a-InGaZnO (In:Ga:Zn = 1:3:6), O atom (bonded to 4 Zn; 2.97 Å from the defect) at two interstitial H from a split H2 (charge 0; as one H on metal and a hydroxyl; the metals nearest to either H are Zn at 1.7 Å, Zn at 1.8 Å, Ga at 2.3 Å, Zn at 2.5 Å and In at 2.7 Å) by r2SCAN meta-GGA (remark: not checked against measurements; a learned potential made the glass; with the core hole its sign may differ) => initial-state contribution to the O 1s binding energy shift from the average over O atoms in the defect-free film -0.26 eV, ΔEB(O 1s, initial state) with respect to the same site in the defect-free cell 0.11 eV
a-InGaO (In:Ga = 1:5), O atom (of a hydroxyl; neighbours Ga at 1.99 Å (which has 5 O), Ga at 2.18 Å (6 O), In at 2.25 Å (6 O); H at 0.967 Å; 0.97 Å from the defect) at interstitial H (charge -1; as a hydroxyl; nearest metals Ga at 2.4 Å, Ga at 2.7 Å, In at 2.7 Å, Ga at 2.8 Å and In at 3.2 Å) by r2SCAN meta-GGA (remark: not checked against measurements; a learned potential made the glass; it may ionize in a larger cell; metals trap two of the electrons, and in HSE06 such forms are almost never as stable as charge +1; without the cell's charged background, about 0.2 eV higher per unit of positive charge; with the core hole its sign may differ) => initial-state contribution to the O 1s binding energy shift from the average over O atoms in the defect-free film 0.99 eV, ΔEB(O 1s, initial state) with respect to the same site in the defect-free cell 1.55 eV
amorphous In-Ga-Zn oxide (In:Ga:Zn = 4:1:1), O atom (bonded to 4 In; 3.23 Å from the defect) at an O vacancy (charge 0; the missing O was bonded to 4 In; nearest metals In at 1.9 Å, In at 2.2 Å, In at 2.3 Å, In at 2.7 Å and In at 3.9 Å) by r2SCAN meta-GGA (remark: not checked against measurements; a learned potential made the glass; with the core hole its sign may differ) => initial-state contribution to the O 1s binding energy shift from the average over O atoms in the defect-free film 0.07 eV, ΔEB(O 1s, initial state) with respect to the same site in the defect-free cell 0.08 eV
amorphous In-Ga oxide (In:Ga = 3:1), O atom (bonded to 3 In and 1 Ga; 3.27 Å from the defect) at an O vacancy holding one H (charge +1; as H on metal; the missing O was bonded to 4 In; nearest metals In at 2.0 Å, In at 2.2 Å, In at 2.4 Å, In at 2.6 Å and In at 3.3 Å) by r2SCAN meta-GGA (remark: not checked against measurements; a learned potential made the glass; without the cell's charged background, about 0.2 eV higher per unit of positive charge; with the core hole its sign may differ) => initial-state contribution to the O 1s binding energy shift from the average over O atoms in the defect-free film 0.99 eV, ΔEB(O 1s, initial state) with respect to the same site in the defect-free cell 0.15 eV
a-GaZnO (Ga:Zn = 1:2), O atom (bonded to 4 Zn; 3.95 Å from the defect) at interstitial H (charge +1; as a hydroxyl; nearest metals Zn at 2.4 Å, Zn at 2.4 Å, Zn at 2.4 Å, Ga at 2.6 Å and Zn at 2.8 Å) by r2SCAN meta-GGA (remark: not checked against measurements; a learned potential made the glass; includes a lasting rearrangement of the glass; without the cell's charged background, about 0.2 eV higher per unit of positive charge; with the core hole its sign may differ) => initial-state contribution to the O 1s binding energy shift from the average over O atoms in the defect-free film -0.06 eV, ΔEB(O 1s, initial state) with respect to the same site in the defect-free cell 0.03 eV
a-InZnO (In:Zn = 5:1), O atom (bonded to 4 In; 3.11 Å from the defect) at an O vacancy holding two H (charge 0; as two H on metals; the missing O was bonded to 3 In; nearest metals In at 1.8 Å, In at 2.3 Å, In at 2.4 Å, In at 3.1 Å and In at 3.3 Å) by r2SCAN meta-GGA (remark: not checked against measurements; a learned potential made the glass; with the core hole its sign may differ) => initial-state contribution to the O 1s binding energy shift from the average over O atoms in the defect-free film 0.32 eV, ΔEB(O 1s, initial state) with respect to the same site in the defect-free cell 0.19 eV
non-crystalline Ga2O3, O atom (bonded to 3 Ga; 3.05 Å from the defect) at interstitial H (charge +1; as a hydroxyl; nearest metals Ga at 2.4 Å, Ga at 2.5 Å, Ga at 3.0 Å, Ga at 3.1 Å and Ga at 3.2 Å) by r2SCAN meta-GGA (remark: not checked against measurements; a learned potential made the glass; without the cell's charged background, about 0.2 eV higher per unit of positive charge; with the core hole its sign may differ) => initial-state contribution to the O 1s binding energy shift from the average over O atoms in the defect-free film 0.23 eV, ΔEB(O 1s, initial state) with respect to the same site in the defect-free cell 0.18 eV
non-crystalline In2O3, O atom (bonded to 3 In; 3.91 Å from the defect) at interstitial H (charge -1; as a hydroxyl; nearest metals In at 2.6 Å, In at 2.7 Å, In at 2.8 Å, In at 3.5 Å and In at 3.6 Å) by r2SCAN meta-GGA (remark: not checked against measurements; a learned potential made the glass; the structure isn't a minimum in HSE06; it may ionize in a larger cell; metals trap two of the electrons, and in HSE06 such forms are almost never as stable as charge +1; includes a lasting rearrangement of the glass; without the cell's charged background, about 0.2 eV higher per unit of positive charge; with the core hole its sign may differ) => initial-state contribution to the O 1s binding energy shift from the average over O atoms in the defect-free film -0.13 eV, ΔEB(O 1s, initial state) with respect to the same site in the defect-free cell 0.12 eV
a-GaZnO (Ga:Zn = 2:1), O atom (bonded to 3 Ga and 1 Zn; 3.46 Å from the defect) at an O vacancy (charge 0; the missing O was bonded to 2 Ga and 2 Zn; nearest metals Ga at 1.6 Å, Ga at 1.8 Å, Zn at 2.5 Å, Zn at 2.6 Å and Zn at 2.8 Å) by r2SCAN meta-GGA (remark: not checked against measurements; a learned potential made the glass; with the core hole its sign may differ) => initial-state contribution to the O 1s binding energy shift from the average over O atoms in the defect-free film -0.38 eV, ΔEB(O 1s, initial state) with respect to the same site in the defect-free cell -0.23 eV
a-GaZnO (Ga:Zn = 5:1), O atom (bonded to 3 Ga; 3.65 Å from the defect) at an O vacancy holding two H (charge +2; as one H on metal and a hydroxyl; the missing O was bonded to 3 Ga; nearest metals Ga at 1.6 Å, Ga at 2.6 Å, Ga at 3.0 Å, Ga at 3.3 Å and Ga at 3.3 Å) by r2SCAN meta-GGA (remark: not checked against measurements; a learned potential made the glass; without the cell's charged background, about 0.2 eV higher per unit of positive charge; with the core hole its sign may differ) => initial-state contribution to the O 1s binding energy shift from the average over O atoms in the defect-free film -0.09 eV, ΔEB(O 1s, initial state) with respect to the same site in the defect-free cell 0.00 eV
a-InZnO (In:Zn = 1:2), O atom (bonded to 4 Zn; 2.76 Å from the defect) at interstitial H (charge -1; as H on metal; nearest metals In at 1.8 Å, Zn at 1.9 Å, Zn at 2.1 Å, In at 2.9 Å and In at 2.9 Å) by r2SCAN meta-GGA (remark: not checked against measurements; a learned potential made the glass; usually not the lowest form at this charge; without the cell's charged background, about 0.2 eV higher per unit of positive charge; with the core hole its sign may differ) => initial-state contribution to the O 1s binding energy shift from the average over O atoms in the defect-free film -0.23 eV, ΔEB(O 1s, initial state) with respect to the same site in the defect-free cell 0.03 eV
a-InGaZnO (In:Ga:Zn = 2:1:3), O atom (of a hydroxyl; neighbours Ga at 1.83 Å (which has 4 O), Zn at 2.11 Å (5 O), In at 2.47 Å (4 O); H at 1.015 Å; 1.02 Å from the defect) at interstitial H (charge -1; as a hydroxyl; nearest metals Ga at 2.3 Å, Zn at 2.6 Å, Ga at 2.6 Å, In at 2.8 Å and In at 2.8 Å) by r2SCAN meta-GGA (remark: not checked against measurements; a learned potential made the glass; metals trap two of the electrons, and in HSE06 such forms are almost never as stable as charge +1; includes a lasting rearrangement of the glass; without the cell's charged background, about 0.2 eV higher per unit of positive charge; with the core hole its sign may differ) => initial-state contribution to the O 1s binding energy shift from the average over O atoms in the defect-free film 0.19 eV, ΔEB(O 1s, initial state) with respect to the same site in the defect-free cell -0.22 eV
a-InGaZnO (In:Ga:Zn = 5:1:6), O atom (bonded to 1 In and 2 Zn; 3.54 Å from the defect) at interstitial H (charge +1; as a hydroxyl; nearest metals In at 2.6 Å, In at 2.6 Å, Zn at 2.7 Å, Zn at 2.7 Å and In at 3.0 Å) by r2SCAN meta-GGA (remark: not checked against measurements; a learned potential made the glass; without the cell's charged background, about 0.2 eV higher per unit of positive charge; with the core hole its sign may differ) => initial-state contribution to the O 1s binding energy shift from the average over O atoms in the defect-free film -0.56 eV, ΔEB(O 1s, initial state) with respect to the same site in the defect-free cell -0.24 eV
amorphous In-Ga-Zn oxide (In:Ga:Zn = 1:1:4), O atom (bonded to 2 Ga and 1 Zn; 2.91 Å from the defect) at an O vacancy holding one H (charge +1; as H on metal; the missing O was bonded to 1 Ga and 2 Zn; nearest metals Ga at 1.8 Å, Zn at 2.1 Å, Zn at 2.8 Å, Zn at 3.2 Å and Zn at 3.3 Å) by r2SCAN meta-GGA (remark: not checked against measurements; a learned potential made the glass; without the cell's charged background, about 0.2 eV higher per unit of positive charge; with the core hole its sign may differ) => initial-state contribution to the O 1s binding energy shift from the average over O atoms in the defect-free film 0.48 eV, ΔEB(O 1s, initial state) with respect to the same site in the defect-free cell 0.20 eV
a-InZnO (In:Zn = 2:1), O atom (bonded to 3 In and 1 Zn; 3.50 Å from the defect) at interstitial H (charge +1; as a hydroxyl; nearest metals In at 2.6 Å, In at 2.7 Å, In at 2.8 Å, In at 2.9 Å and In at 3.0 Å) by r2SCAN meta-GGA (remark: not checked against measurements; a learned potential made the glass; without the cell's charged background, about 0.2 eV higher per unit of positive charge; with the core hole its sign may differ) => initial-state contribution to the O 1s binding energy shift from the average over O atoms in the defect-free film 0.62 eV, ΔEB(O 1s, initial state) with respect to the same site in the defect-free cell 0.18 eV
melt-quenched amorphous InGaZnO4 (quench rate 3 K/ps), O atom (bonded to 1 In and 2 Ga; 3.97 Å from the defect) at an O vacancy (charge +2; the missing O was bonded to 1 Ga and 2 Zn; nearest metals Zn at 2.1 Å, Ga at 2.1 Å, Zn at 2.9 Å, In at 2.9 Å and Ga at 3.1 Å) by r2SCAN meta-GGA (remark: not checked against measurements; a learned potential made the glass; includes a lasting rearrangement of the glass; without the cell's charged background, about 0.2 eV higher per unit of positive charge; with the core hole its sign may differ) => initial-state contribution to the O 1s binding energy shift from the average over O atoms in the defect-free film 0.41 eV, ΔEB(O 1s, initial state) with respect to the same site in the defect-free cell 0.39 eV